r²SCAN gives Nb5MoB12 (#47) an average volume per atom of 9.2 A^3/atom.